Computed values

formula	system	theory	remark	result
the gas-phase ligand exchange TaCp(CO)4 + AlH3 → TaH(CO)4 + AlH2Cp	-	ωB97M-V//ωB97X-D3(BJ)	not checked against measurements	ΔHTS (298 K, singlet, step 1 of 2, vs. separated reactants) 68.1 kJ mol⁻¹
amorphous LaAlO3	reaction La-O + CH3OH → La-OCH3 + H-O of one molecule with one La-O bond, at one 2.33 Å bond picked as typical, with the attacked La bonded to 7 O, and the leaving O to 1 Al and 2 La at angles of 98° and 131° to the bond	r2SCAN on r2SCAN+rVV10 geometries	barely checked against measurements; a learned potential made the glass; other bonds change too; probably about 0.2 eV too low, to judge by coupled cluster on molecules; the search is unsure in glasses with a metal; the attacked bond doesn't fully break; includes a lasting rearrangement of the glass; a higher saddle may lie on the way	ETS (vs. free gas + empty glass) 2.31 eV
surface step CCH2CHCC* + O* → CCHCHCC* + OH* on the (100) face of iridium	-	harmonic transition-state theory on r2SCAN+rVV10//rev-vdW-DF2	the same calculation in rev-vdW-DF2 missed its lab check on barriers	log10 of the forward rate coefficient in s⁻¹ per surface site at 200 °C, for unit coverages of the reactants -0.5; log10 of the forward rate coefficient in s⁻¹ per surface site at 300 °C, for unit coverages of the reactants 1.9; log10 of the forward rate coefficient in s⁻¹ per surface site at 400 °C, for unit coverages of the reactants 3.6; log10 of the reverse reaction rate per site in s⁻¹ at unit coverages and 300 °C -0.8
vacuum-separated HfO2 (111) slab containing 6 cation planes and constructed from the non-centrosymmetric orthorhombic structure (space group Pca2_1)	P ∥ c, 1 OH⁻ (positive face) and 1 H⁺ (negative face) per 45 Å² cell, with 2 Gd in place of Hf and 1 missing O, dopants in the +P face's outermost cation layer	one-shot HSE06 on r2SCAN+rVV10 orbitals and geometries	the same calculation in r2SCAN+rVV10 missed its lab check; includes a lasting rearrangement of the host; the doped film is only metastable with the dopants in the middle	dopant segregation energy relative to the middle of the slab (negative = favorable) -1.259 eV per Gd
α-hydrogen elimination Ru(C2H5)Cp(CO)2* → Ru(CH3CH)Cp(CO)2* + H* over Ru(10-15) precovered with 8.9 CO per nm²	lateral cell area: 1.69 nm²	optB88-vdW//rev-vdW-DF2	the same calculation in rev-vdW-DF2 missed its lab check on clean surfaces' barriers	Ea from the adsorbed reactant 0.17 eV
monoclinic (P21/c) ZrO2 with Sc on 12.5% of the cation sites and Mo on 6.25% of the cation sites	stress-free, one quasi-random Zr26Sc4Mo2O64 cell	r2SCAN+rVV10	-	monoclinic β angle 99.1 degrees; unit-cell volume per cation site 34.53 Å^3
H/Si(111) (H-capped everywhere but the reacting site)	band of the rock of GeH3 bonded to Si (mixed with the motion of the slab's own bonds; 4 modes per cell) at the reacting site after the step Ge2H6(g) → GeH3* + GeH3* (at two neighbouring top atoms (bare Si and bare Si)), A_cell = 1.2 nm²	GGA-PBEsol	not checked against measurements; the product may have lower forms; less sure, as it couples to atoms that were held	IR intensity per cell with the field normal to the surface 0.0 km/mol
c-In2O3	N-for-O substitution complexed with a Zn-for-In substitution, lowest-energy structure taken separately for each charge	HSE	not checked against measurements	relaxation volume for q = +3, EF at the VBM 11.3 Å^3; relaxation volume (charge state +3, electron reservoir at the CBM) 29.1 Å^3